Computed values

orthorhombic tungsten(V) oxide (No. 65) by r2SCAN → formation enthalpy -2.18 eV atom⁻¹; vs observed: W2O5 (phase not stated): formation enthalpy = -337.9 kcal/mol, or -2.093 eV/atom (298 K)
Nb2Pt (P42/mnm) by r2SCAN → formation enthalpy -0.54 eV atom⁻¹
O-form phosphoric anhydride by r2SCAN → electron Fröhlich coupling constant α 1.77, electron Fröhlich polaron binding energy E_pol 173.6 meV, electron large-polaron effective mass 0.762 m0, Fröhlich polaron coupling constant α_h of valence-band holes 6.80, high-frequency relative permittivity used in polaron modelling 2.43, static dielectric constant used in the polaron calculation 4.7
YBiO3 (R3c), (01-12) surface by r2SCAN → specific surface energy 0.77 J/m^2